DFT results

Task: estimate the r2SCAN result for TiCu3Zn4 (space group P4/mmm).
Answer: ρλ figure of merit along the worst transport axis 33.2 ×10⁻¹⁶ Ω m²

Task: estimate the r2SCAN result for V4GaC2As (space group P-6m2).
Answer: ρλ figure of merit along the worst transport axis 41.9 ×10⁻¹⁶ Ω m²

Q: What does r2SCAN give for Y3Cu2Sn4 (space group C2/m)?
A: The ρλ figure of merit along the worst transport axis is 34.8 ×10⁻¹⁶ Ω m².

Q: What does r2SCAN give for Ga2PdSc (space group Pnma)?
A: The ρλ figure of merit along the worst transport axis is 35.9 ×10⁻¹⁶ Ω m².

Task: estimate the r2SCAN result for Hf3V8Mo (space group P3m1).
Answer: ρλ figure of merit along the worst transport axis 15.8 ×10⁻¹⁶ Ω m²

Task: estimate the r2SCAN result for Ba3In2Mg (space group P4/mmm).
Answer: ρλ figure of merit along the worst transport axis 29.9 ×10⁻¹⁶ Ω m²

Q: What does r2SCAN give for BaNi2Si2 (space group P4/nmm)?
A: The ρλ figure of merit along the worst transport axis is 63.0 ×10⁻¹⁶ Ω m².

Q: What does r2SCAN give for MgNSc3 (space group Cm)?
A: The ρλ figure of merit along the worst transport axis is 73.5 ×10⁻¹⁶ Ω m² and the current spin polarization is -6 %.

Task: estimate the r2SCAN result for Co5LaP3 (space group Cmcm).
Answer: ρλ figure of merit along the worst transport axis 35.8 ×10⁻¹⁶ Ω m² and current spin polarization 66 %

Task: estimate the r2SCAN result for C2FeMnSr (space group I-4m2).
Answer: ρλ figure of merit along the worst transport axis 88.8 ×10⁻¹⁶ Ω m² and current spin polarization -61 %

Task: estimate the r2SCAN result for GeIr2Mg4Si (space group P-6m2).
Answer: ρλ figure of merit along the worst transport axis 231 ×10⁻¹⁶ Ω m²

Q: What does r2SCAN give for CuHf2LaP4 (space group Cmcm)?
A: The ρλ figure of merit along the worst transport axis is 77.5 ×10⁻¹⁶ Ω m².

Task: estimate the r2SCAN result for Au3Ca6Ge5 (space group Cm).
Answer: ρλ figure of merit along the worst transport axis 185 ×10⁻¹⁶ Ω m²

Q: What does r2SCAN give for Hf2Rh3Ir3 (space group Pmmm)?
A: The ρλ figure of merit along the worst transport axis is 8.97 ×10⁻¹⁶ Ω m².

Q: What does r2SCAN give for Hf2N4Ti3 (space group P-3m1)?
A: The ρλ figure of merit along the worst transport axis is 15.4 ×10⁻¹⁶ Ω m².

Q: What does r2SCAN give for BiGa5 (space group Cmmm)?
A: The ρλ figure of merit along the worst transport axis is 9.11 ×10⁻¹⁶ Ω m².

Task: estimate the r²SCAN+rVV10 result for Ba3Rh (space group Cmcm).
Answer: ρλ figure of merit along the worst transport axis 51.8 ×10⁻¹⁶ Ω m² and current spin polarization 9 %

Q: What does r2SCAN give for La2MgNi3Sn4 (space group P-4m2)?
A: The ρλ figure of merit along the worst transport axis is 28.4 ×10⁻¹⁶ Ω m².

Task: estimate the r2SCAN result for Hf (space group R-3m).
Answer: ρλ figure of merit along the worst transport axis 13.6 ×10⁻¹⁶ Ω m²

Task: estimate the r2SCAN result for AlAu2BaGe (space group P4/nmm).
Answer: ρλ figure of merit along the worst transport axis 23.0 ×10⁻¹⁶ Ω m²

Task: estimate the r2SCAN result for FePt3Zn (space group C2/c).
Answer: ρλ figure of merit along the worst transport axis 17.4 ×10⁻¹⁶ Ω m² and current spin polarization 53 %

Q: What does r2SCAN give for Al2HfMn (space group Cmcm)?
A: The ρλ figure of merit along the worst transport axis is 33.0 ×10⁻¹⁶ Ω m² and the current spin polarization is 29 %.

Task: estimate the r²SCAN+rVV10 result for Co3NiTe8 (space group R-3m).
Answer: ρλ figure of merit along the worst transport axis 63.7 ×10⁻¹⁶ Ω m²

Q: What does r2SCAN give for IrZn2Zr3 (space group P-3m1)?
A: The ρλ figure of merit along the worst transport axis is 18.6 ×10⁻¹⁶ Ω m².

Task: estimate the r2SCAN result for Co4Ni8Pt (space group C2/m).
Answer: ρλ figure of merit along the worst transport axis 11.3 ×10⁻¹⁶ Ω m² and current spin polarization 72 %

Task: estimate the r2SCAN result for CaIr2N2Sr (space group P-4m2).
Answer: ρλ figure of merit along the worst transport axis 171 ×10⁻¹⁶ Ω m²

Q: What does r2SCAN give for CaIn6Pt (space group P4/mmm)?
A: The ρλ figure of merit along the worst transport axis is 20.6 ×10⁻¹⁶ Ω m².

Q: What does r2SCAN give for As4Ca2CuRh3 (space group P-4m2)?
A: The ρλ figure of merit along the worst transport axis is 27.4 ×10⁻¹⁶ Ω m².

Task: estimate the r2SCAN result for Nb3Ta4W2 (space group C2/m).
Answer: ρλ figure of merit along the worst transport axis 7.49 ×10⁻¹⁶ Ω m²

Task: estimate the r2SCAN result for Zr3CuAu2Al3 (space group P-62m).
Answer: ρλ figure of merit along the worst transport axis 43.9 ×10⁻¹⁶ Ω m²

Task: estimate the r2SCAN result for Ca2LaZn (space group P4mm).
Answer: ρλ figure of merit along the worst transport axis 310 ×10⁻¹⁶ Ω m²

Q: What does r2SCAN give for Pd5Si2Sr (space group Immm)?
A: The ρλ figure of merit along the worst transport axis is 26.2 ×10⁻¹⁶ Ω m².